First-principles data

With r2SCAN+rVV10, we obtain for La<sub>6</sub>P<sub>3</sub>TeSe<sub>2</sub> (No. 12) an electrons per atom (filled shells, La 5d) of 2.0, an electrons per atom (filled shells, La 4f) of 0.2, a band centre from the Fermi level (filled shells, La 4f) of -2.37 eV, an electrons per atom (filled shells, P 3p) of 3.8, a band centre from the Fermi level (filled shells, P 3p) of -2.61 eV and an electrons per atom (filled shells, Te 5s) of 1.6. Calculations on HfFeZn<sub>11</sub> (No. 12) with DFT (r2SCAN) yield a calculated band gap with spin-orbit coupling of 0.00 eV. Calculations on Zr<sub>2</sub>In<sub>3</sub> (No. 43) with DFT (r2SCAN) yield a formation energy of -0.4 eV per atom. Calculations on AlTi4S8 (R-3m) with DFT (r2SCAN) yield a magnetic moment of 0.0 μB per atom. With hybrid DFT (HSE06), we obtain for C<sub>7</sub>H<sub>6</sub>CdN<sub>4</sub>S<sub>2</sub> (No. 14) a calculated band gap of 3.7 eV. Calculations on Sr<sub>3</sub>TiRuO<sub>7</sub> (No. 107) with DFT (r2SCAN) yield a bulk modulus of 158 GPa. With DFT (r2SCAN), we obtain for HfCoP (No. 62) an absorption of a small sphere in water (400 to 700 nm) of 12 μm²/μm³ and an absorption of a small sphere in water (700 to 1350 nm) of 3.1 μm²/μm³. With r2SCAN+U, we obtain for Sr<sub>3</sub>CuTa<sub>2</sub>O<sub>9</sub> (No. 12) a mean Bader charge (Sr) of 1.65 e, a mean Bader charge (Cu) of 1.30 e, a mean Bader charge (Ta) of 2.96 e and a mean Bader charge (O) of -1.35 e.